Compound	Space group	System	Theory	Work function [eV]
Ba8NiPdAu2(001) slab	No. 10	outermost layer a half-occupied layer of Au, subsurface 2 Ba	r²SCAN	2.9
Mn3Co20B6(100) slab	No. 225	outermost layer B, subsurface 2 Mn	r²SCAN	4.1
SrIn4(010) slab	No. 12	outermost layer SrIn4, subsurface SrIn4	r²SCAN	3.7
TiAl3-type NbGa3(001) slab	-	outermost layer 2 Ga, subsurface NbGa	r²SCAN	4.6
EuAuIn4(010) slab	No. 63	outermost layer 2 In, subsurface In	r²SCAN	4.1
NaCl-type LaSe(110) slab	-	outermost layer a half-occupied layer of LaSe, subsurface LaSe	r2SCAN+rVV10	2.3
Ba2YCu4O8(001) slab	No. 65	outermost layer Ba2YO2, subsurface Cu4O6	r²SCAN	1.5
Ir3Si4	Pnma	(100) surface, ending in Si over Ir	r²SCAN	4.7
Co4Si(101) slab	No. 87	outermost layer Si, subsurface Co	r²SCAN	4.8
ZrW4O12	I4/mmm	(100) surface, ending in ZrO4 over 2 O	r²SCAN	4.9
Ti2NiIr	Fm-3m	(100) surface, ending in NiIr over 2 Ti	r²SCAN	4.8
La2Y2Sn2O(103) slab	No. 139	outermost layer YO, subsurface Sn	r²SCAN	2.9